Computed values

Calculations on an In atom (neighbours O at 2.07, 2.10, 2.15, 2.16, 2.23 and 2.53 Å; nearest metal Ga at 2.96 Å; 4.64 Å from the defect) at an O vacancy (charge +1; the missing O was bonded to 2 In and 1 Ga; nearest metals In at 1.9 Å, In at 2.2 Å, Ga at 2.9 Å, Ga at 3.2 Å and Zn at 3.2 Å) in a-InGaZnO4 (low density, 5.53 g/cc) with LAK on r²SCAN geometries (remark: not checked against measurements; a learned potential made the glass; the isotropic part lacks core polarization; this form is never the stable one in HSE06) yield an isotropic hyperfine constant A_iso of ¹¹⁵In of 60.9 MHz, a ¹¹⁵In A-tensor principal value (smallest by absolute value) of 58.1 MHz, a ¹¹⁵In A-tensor principal value (middle by absolute value) of 58.7 MHz and a ¹¹⁵In A-tensor principal value (largest by absolute value) of 65.8 MHz.